Computed values

crystalline BAs (F-43m) containing 3.12 Ge_B impurities per hundred B sites (1.1×10²¹ cm⁻³), periodic array of neutral dopants, at the undoped r2SCAN lattice, no spin-orbit coupling
functional: r²SCAN
remark: not checked against measurements
calculated energy gap of the pure host crystal: 1.368 eV

Ti-substituted Ge (Fd-3m, dopant site fraction 3.12%, dopant density 1.4×10²¹ cm⁻³), periodic array of neutral dopants, at the undoped r2SCAN lattice, no spin-orbit coupling, conduction band edge taken at L
functional: HSE06 on r2SCAN geometries
remark: not checked against measurements; the band edge that is followed isn't the host's outermost in this method
calculated energy gap of the pure host crystal: 0.733 eV